Calculated properties

GdPtSn in Pnma, orthorhombic
functional: r2SCAN
DOS at the Fermi level: 0.43 per eV per atom

Sr2ScO3Cl in P4/nmm, tetragonal
functional: r2SCAN
K0: 80 GPa

LaMgAuIn in F-43m, cubic
functional: r2SCAN
formation energy: -0.61 eV per atom

MoPt9Zn2 in P4/mmm, tetragonal
functional: r2SCAN
distance between the nearest platinum and zinc atoms: 2.71 Å
distance between the nearest molybdenum and platinum atoms: 2.75 Å
nearest-neighbour spacing d(Pt–Pt): 2.75 Å